Computed values

FeCo10B3 [Fm-3m], C at an interstitial site (C_i) by DFT-r2SCAN => binding energy of one added C atom -1.17 eV, volume that one added C atom takes up 2.8 Å³, change of the cell's net moment with one C atom added -3.47 μB
Ti2NbGe2 [P4/mbm], interstitial C by DFT-r2SCAN => binding energy of one added C atom 0.35 eV, volume that one added C atom takes up 6.2 Å³, change of the cell's net moment with one C atom added 0.00 μB
CaLu2O4 [Pnma], interstitial C by DFT-r2SCAN => binding energy of one added C atom -5.15 eV, volume that one added C atom takes up 17.6 Å³, change of the cell's net moment with one C atom added 2 μB
Cu7Ag [Pmmm], C at an interstitial site (C_i) by DFT-r2SCAN => binding energy of one added C atom -2.48 eV, volume that one added C atom takes up 8.9 Å³, change of the cell's net moment with one C atom added 0.00 μB